Computed values

With PET-OMAD-S (machine-learned potential), we obtain for SrBr2 [P42/mnm, No. 136] (with the lattice vectors of CaBr2) a lowest optical phonon at the zone centre (negative if imaginary) of -45.26 cm⁻¹.
Calculations on FeN [Fm-3m] with r2SCAN (remark: not the ground state) yield a density of states within about 0.2 eV of the Fermi level of 0.711 states/eV per atom, a mean Fermi velocity of 5.133 10⁵ m/s and a spin polarisation near the Fermi level of -32.77 %.
Calculations on In4AlBN6 [P3m1] (at 8 GPa) with PBEsol yield a volume of 12.5 Å³ per atom.
With PET-MAD-S 1.6 (machine-learned potential), we obtain for Sn4GeC3 [P-43m] a lowest optical phonon at the zone centre (negative if imaginary) of 92.20 cm⁻¹.